Computed values

LiCu3TiSe4 in P-43m, neutral point defect v_Se by r²SCAN → vacancy-induced change in total magnetic moment 0.00 μB
Ba2CoNbO6 in I4/mmm, neutral O vacancy by r²SCAN → vacancy-induced change in total magnetic moment 4 μB